First-principles data

We ran r²SCAN+rVV10 on Cs₄IBr₃ [No. 123] and found that its ΔH_f is -1.99 eV/atom.

We ran r2SCAN on MgSO₄ [No. 167] and found that its ΔH_f is -2.10 eV/atom. Experiment gives MgSO4 (Cmcm) a formation enthalpy of -1284.9 kJ/mol (298 K).